Computed values

| Formula | Theory | Remark | Minimum energy thermochemically required for the reaction at 0 K [eV] |
|---|---|---|---|
| dissociative electron attachment to gas-phase PtCl₃ yielding PtCl₂⁻ + Cl | r²SCAN-D4//ωB97X-D3(BJ) | not checked against measurements | -1.23 |
| gas-phase electron-impact dissociative ionization e + CuCl(OH₂) → Cu(OH₂)⁺ + Cl + 2e | ωB97M-V//ωB97X-D3(BJ) | not checked against measurements | 10.88 |
| gas-phase dissociative ionization e⁻ + SiMe2(NHSiMe3) → SiMe2⁺ + NHSiMe3 + 2 e⁻ | ωB97M-V//ωB97X-D3(BJ) | not checked against measurements | 11.34 |
| gas-phase dissociative electron attachment e⁻ + Ni(MeCp)H → NiH + MeCp⁻ | PBE0-D3(BJ)//ωB97X-D3(BJ) | not checked against measurements | 1.20 |